Simulation summary

## porous organosilica glass (SiCOH) with Me/Si = 2/3 (simulation cell: Si27C18O45H54), one Xe atom, at one cell's bottleneck, centred 2.39 Å from the nearest atom of the undisturbed glass, closest contact Xe to H 3.01 Å, at the transition state
r²SCAN+rVV10 results
remark: the glass is a bond-switching model; the gas only turns or shifts at the saddle; one of the path's saddles is unconfirmed, so the barrier may be too low; the top is approximate, as no saddle converged
net Bader charge of the xenon atom: 0.02 e
maximum displacement d_max of any glass atom: 1.00 Å
deformation energy of the glass: 0.13 eV

## hydrogenated amorphous silicon carbide (SiC:H) with 42% H (modelled as Si40C44H60), one Xe atom, at one cell's lowest site, centred 2.51 Å from the nearest atom of the undisturbed glass, closest contact Xe to H 2.63 Å, at rest
r²SCAN+rVV10 results
remark: the glass is a bond-switching model
net Bader charge of the xenon atom: 0.03 e
maximum displacement d_max of any glass atom: 0.33 Å
deformation energy of the glass: 0.11 eV

## SiO2 with an amorphous structure, one Xe atom, at one cell's bottleneck, in a ring of 7 Si and 7 O atoms, centred 2.07 Å from the nearest atom of the undisturbed glass, closest contact Xe to O 2.79 Å, at the transition state
r²SCAN+rVV10 results
remark: a learned potential made the glass
net Bader charge of the xenon atom: 0.06 e
maximum displacement d_max of any glass atom: 0.73 Å
deformation energy of the glass: 1.19 eV